Simulation summary

## Zr-W-Si metallic glass (21 at.% W and 12 at.% Si, balance Zr)
DFT-r2SCAN results
remark: a learned potential made the glass; this method failed its lab check
total thermal conductivity (600 K): 9.72 W/(m K)

## Zr-Ni metallic glass (24 at.% Ni, balance Zr)
DFT-r2SCAN results
remark: a learned potential made the glass; this method failed its lab check
total thermal conductivity (100 K): 2.08 W/(m K)
total thermal conductivity (150 K): 2.93 W/(m K)
total thermal conductivity (200 K): 3.75 W/(m K)
total thermal conductivity (250 K): 4.57 W/(m K)
total thermal conductivity (400 K): 7.05 W/(m K)
total thermal conductivity (500 K): 8.72 W/(m K)

## Zr-Au-Cu metallic glass (19 at.% Au and 10 at.% Cu, balance Zr)
DFT-r2SCAN results
remark: a learned potential made the glass; this method failed its lab check
total thermal conductivity (100 K): 1.82 W/(m K)
total thermal conductivity (150 K): 2.58 W/(m K)
total thermal conductivity (200 K): 3.32 W/(m K)
total thermal conductivity (250 K): 4.05 W/(m K)
total thermal conductivity (400 K): 6.26 W/(m K)
total thermal conductivity (500 K): 7.76 W/(m K)

## Mo-Si metallic glass (33 at.% Si, balance Mo)
DFT-r2SCAN results
remark: a learned potential made the glass; some cells are partly ordered; this method failed its lab check
total thermal conductivity (600 K): 10.1 W/(m K)

## Zr-Si-Al metallic glass (31 at.% Si and 19 at.% Al, balance Zr)
DFT-r2SCAN results
remark: a learned potential made the glass; this method failed its lab check
total thermal conductivity (600 K): 7.16 W/(m K)

## amorphous Ni51Ta49
DFT-r2SCAN results
remark: a learned potential made the glass; this method failed its lab check
total thermal conductivity (600 K): 9.97 W/(m K)

## Zr$_{7}$B$_{3}$ metallic glass
DFT-r2SCAN results
remark: a learned potential made the glass; this method failed its lab check
total thermal conductivity (100 K): 1.77 W/(m K)
total thermal conductivity (150 K): 2.49 W/(m K)
total thermal conductivity (200 K): 3.19 W/(m K)
total thermal conductivity (250 K): 3.87 W/(m K)
total thermal conductivity (400 K): 5.91 W/(m K)
total thermal conductivity (500 K): 7.28 W/(m K)

## Ca-Mg metallic glass (45 at.% Mg, balance Ca)
DFT-r2SCAN results
remark: a learned potential made the glass; this method failed its lab check
total thermal conductivity (600 K): 22.5 W/(m K)

## Cu-Hf metallic glass (31 at.% Hf, balance Cu)
DFT-r2SCAN results
remark: a learned potential made the glass; this method failed its lab check
total thermal conductivity (600 K): 9.50 W/(m K)

## amorphous Ta68B32
DFT-r2SCAN results
remark: a learned potential made the glass; this method failed its lab check
total thermal conductivity (100 K): 1.76 W/(m K)
total thermal conductivity (150 K): 2.48 W/(m K)
total thermal conductivity (200 K): 3.17 W/(m K)
total thermal conductivity (250 K): 3.85 W/(m K)
total thermal conductivity (400 K): 5.89 W/(m K)
total thermal conductivity (500 K): 7.26 W/(m K)

## Mo-Ta metallic glass (41 at.% Ta, balance Mo)
DFT-r2SCAN results
remark: a learned potential made the glass; this method failed its lab check
total thermal conductivity (600 K): 13.2 W/(m K)

## Ca-Zr-B-P metallic glass (20 at.% Zr, 7 at.% B and 5 at.% P, balance Ca)
DFT-r2SCAN results
remark: a learned potential made the glass; the alloy has partly unmixed; this method failed its lab check
total thermal conductivity (100 K): 1.99 W/(m K)
total thermal conductivity (150 K): 2.86 W/(m K)
total thermal conductivity (200 K): 3.71 W/(m K)
total thermal conductivity (250 K): 4.55 W/(m K)
total thermal conductivity (400 K): 7.03 W/(m K)
total thermal conductivity (500 K): 8.65 W/(m K)